First-principles data

Formula; Space group; Functional; Result
CeS2Cl2; C2/m; r2SCAN+rVV10; "hole effective density of states (Nv) at 300 K 9.9e+20 cm^-3; VB1–VB2 splitting 0.43 eV"
C18H12CrN3O2; P-1; r2SCAN+rVV10; "hole effective density of states (Nv) at 300 K 1.8e+20 cm^-3; ΔE to next VB (same spin) 0.02 eV; absolute VBM↑–VBM↓ separation 0.02 eV"
thallium mercury neptunium bromide (Tl2HgNpBr6); R3; r2SCAN+rVV10; "hole effective density of states (Nv) at 300 K 5.1e+19 cm^-3; ΔE to next VB (same spin) 0.27 eV; absolute VBM↑–VBM↓ separation 0.20 eV"
Li3CrO4; Pc; r2SCAN+U; "hole effective density of states (Nv) at 300 K 4.8e+20 cm^-3; ΔE to next VB (same spin) 0.00 eV; absolute VBM↑–VBM↓ separation 2.38 eV"
barium silver plutonium telluride (BaAgPuTe3); Cmcm; r2SCAN+rVV10; "hole effective density of states (Nv) at 300 K 6.3e+18 cm^-3; ΔE to next VB (same spin) 0.28 eV; absolute VBM↑–VBM↓ separation 0.62 eV"
TlAgPuS3; Cmcm; r2SCAN; "hole effective density of states (Nv) at 300 K 2.8e+19 cm^-3; ΔE to next VB (same spin) 0.05 eV; absolute VBM↑–VBM↓ separation 0.15 eV"
copper ruthenium fluoride (CuRuF6); P-1; r2SCAN; "hole effective density of states (Nv) at 300 K 2.5e+20 cm^-3; ΔE to next VB (same spin) 0.47 eV; absolute VBM↑–VBM↓ separation 0.77 eV"
cesium palladium technetium oxide (CsPdTc2O8); C2/m; r2SCAN; "hole effective density of states (Nv) at 300 K 3.1e+20 cm^-3; ΔE to next VB (same spin) 1.12 eV; absolute VBM↑–VBM↓ separation 0.43 eV"
barium neptunium chloride (BaNpCl6); R-3; r2SCAN+rVV10; "hole effective density of states (Nv) at 300 K 1.1e+21 cm^-3; ΔE to next VB (same spin) 0.00 eV; absolute VBM↑–VBM↓ separation 1.11 eV"
aluminum americium sulfide (Al2AmS4); Cccm; r2SCAN; "hole effective density of states (Nv) at 300 K 1e+21 cm^-3; ΔE to next VB (same spin) 0.00 eV; absolute VBM↑–VBM↓ separation 2.71 eV"
rubidium silver ruthenium fluoride (RbAgRuF6); P312; r2SCAN; "hole effective density of states (Nv) at 300 K 1e+21 cm^-3; ΔE to next VB (same spin) 1.06 eV; absolute VBM↑–VBM↓ separation 0.69 eV"
manganese vanadium oxide (MnV5O12); C2; r2SCAN+U; "hole effective density of states (Nv) at 300 K 6.3e+19 cm^-3; ΔE to next VB (same spin) 0.15 eV; absolute VBM↑–VBM↓ separation 2.91 eV"